Computed values

Task: estimate the DFT-r2SCAN result for the (10-14) surface of La2CuTe (space group R-3m).
Answer: surface energy 0.6 J m-2

Q: What does DFT-r2SCAN give for the (110) facet of tetragonal intermetallic HfOs₂Al₂ (space group I4/mmm)?
A: The surface energy is 2.6 J m-2.